With r²SCAN+rVV10, we obtain for the band of the C-H stretch of CH bonded to two C and Ru (4 modes per cell) at the reacting site after the step N-H* + Ru(EtCp)(dmpd) → N-Ru(EtCp)* + Hdmpd (dmpd = 2,4-dimethylpentadienyl) on β-Si3N4(0001) with 6.0 NH2 and 6.0 NH per nm² (1.5 nm² cell) (remark: not checked against measurements; the product may have lower forms) an infrared intensity (per cell, field normal to the surface) of 2.8 km/mol.